Within RPA@r2SCAN, the Mn-Pd compound Mn5Pd (space group #47) is found to have a formation energy per atom of 0.1 eV atom⁻¹.

Pb3CdSSe3 (space group #99) was studied in WC, where its cell volume per atom equals 27 Å3/atom.

KBe4As2P (space group #12) was studied in SevenNet-0 (machine-learned potential), where its formation energy per atom equals -0.3 eV atom⁻¹.

Within HSE06, Cs2CdF4 (cesium cadmium fluoride) (space group #139) is found to have a C44 of 9.85 GPa, a Poisson's ratio from the Hill-averaged bulk and shear moduli of 0.314, an aggregate compressional wave velocity VP of 3.247 km s⁻¹, a polycrystalline transverse sound velocity of 1.690 km s⁻¹ and a Debye temperature from elastic constants of 202.1 K.

the Pd-Pt-Al compound Pd2PtAl2 (space group #5) was studied in HSE06, where its formation energy per atom equals -0.9 eV atom⁻¹.

Within optB86b-vdW, TaNb2Ni2Al7 (space group Cm) (-1.5% uniaxial strain along [010]) is found to have an electronic density of states near the Fermi level (within about 0.4 eV) of 0.602 states/eV per atom.

SrSn3Ti4O12 (strontium tin titanium oxide) (space group #38) (under an applied pressure of 4 GPa) was studied in PBEsol (remark: doubtful), where its electron effective mass equals 0.92 m_e.

LiIrS2 (lithium iridium sulfide) (space group #164) was studied in HISS, where its calculated bandgap equals 2.7 eV.